Computed values

Calculations on La1 Lu1 O8 V2 [P2/c, #13] (superlattice with a 2 + 2 repeat) with r2SCAN meta-GGA yield a mean distance from La to its 8 nearest neighbours of 2.488 Å and a mean distance from Lu to its 8 nearest neighbours of 2.360 Å.